We ran HSE06 on the (010) face of zinc titanium oxide (ZnTiO$_3$) (Cmc2$_1$, orthorhombic) (13.7-Å-thick slab) and found that its theoretical E$_{gap}$ is 4.02 eV. Measurements on bulk ZnTiO3 (R-3) find a band gap of 3.1 eV.

We ran r2SCAN on the Zr-Rh-Ag compound ZrRhAg$_2$ (I4/mmm, tetragonal) and found that its theoretical E$_{gap}$ is 0.00 eV.